{"formula": "In6PNAs2Sb2", "sg": "No. 8", "xc": "DFT-LDA", "calculated energy gap [eV]": 0.00}
{"formula": "MgSc2V2Cd (100)", "sg": "No. 65", "case": "film 5.7 angstroms in thickness", "xc": "GGA-PBEsol", "work function φ [eV]": 3.32}
{"formula": "Li4AgCuSb2 (11-20)", "sg": "No. 160", "case": "film 11.5 angstroms in thickness", "xc": "GGA-PBEsol", "CBM depth below vacuum [eV]": 3.51}
{"formula": "HfCoNiSi2", "sg": "No. 119", "case": "neutral hafnium vacancy defect, 25-atom cell, chemical potentials of the pure elements", "xc": "GGA-PBEsol", "remark": "doubtful: it includes the strain energy of another functional's geometry", "E_form [eV]": 3.98}
{"formula": "Au2AgSn3", "sg": "No. 187", "xc": "GGA-PBEsol", "calculated energy gap [eV]": 0.00}
{"formula": "titanium monosilicide (100)", "sg": "No. 65", "case": "film 7.2 angstroms in thickness", "xc": "GGA-PBEsol", "work function φ [eV]": 3.95}
{"formula": "Zn4SnGeSi2N8", "sg": "No. 1", "xc": "WC", "mh* (harmonic average over directions) [m₀]": 0.622, "Zn2GeSiN4–Zn2SnSiN4 mixing energy (Pc endmembers as reference) [meV atom⁻¹]": 1.018}
{"formula": "Lu2PBi (11-20)", "sg": "No. 166", "case": "film 6.0 angstroms in thickness", "xc": "GGA-PBE", "remark": "doubtful: it includes the strain energy of another functional's geometry", "specific surface energy [J/m²]": 1.15}
{"formula": "La4Y2O9", "sg": "C2/m", "case": "(100) surface, 13.5 Å film", "xc": "GGA-PBE", "mean nearest-neighbour (NN) spacing [angstrom]": 2.293, "separation of the film's two opposite outermost atomic planes [angstrom]": 12.83, "minimum nearest-neighbour distance [angstrom]": 2.140}
{"formula": "hafnia (100)", "sg": "No. 29", "case": "film 7.8 angstroms in thickness", "xc": "PET-MAD-S 1.6 (machine-learned potential)", "specific surface energy [J/m²]": 1.49}
{"formula": "Sn3Si2Ge3", "sg": "No. 8", "xc": "PET-MAD-S 1.6 (machine-learned potential)", "longitudinal sound velocity vl (polycrystalline) [km s⁻¹]": 4.356, "polycrystalline transverse sound velocity [km s⁻¹]": 2.445, "elastic-constant Debye temperature TD [K]": 270.9}
{"formula": "diamond-cubic germanium (001)", "sg": "No. 227", "case": "H-terminated 10.0 Å slab", "xc": "DFT-LDA", "ionization energy [eV]": 4.49}
{"formula": "YSc2AlN4", "sg": "No. 47", "xc": "GGA-PBE", "remark": "doubtful: the gap is so narrow that the bands may be inverted", "mh* (harmonic average over directions) [m₀]": 0.374}
{"formula": "Ti2ZnSn", "sg": "No. 47", "xc": "GGA-PBE", "average DOS within approximately ±0.2 eV of the Fermi level [states/eV per atom]": 0.766}
{"formula": "In2TeS (100)", "sg": "No. 31", "case": "film 6.3 angstroms in thickness", "xc": "HSE06 hybrid DFT", "remark": "doubtful: the step to a band edge, which was taken from another method's bands, may not hold here", "calculated energy gap [eV]": 0.74}
{"formula": "HfZrSe2Te2", "sg": "C2/m", "case": "sheet, 2 layers", "xc": "PBE+D3(BJ)", "average DOS within approximately ±0.2 eV of the Fermi level [states/eV per atom]": 0.189}